## CoCrFe4 (space group F-43m, No. 216)
DFT-PBEsol results
remark: doubtful
formation energy per atom: 0.13 eV per atom

## Ge2O7ScY (space group C2, No. 5)
SevenNet-l3i5 (machine-learned potential) results
formation energy per atom: -2.58 eV per atom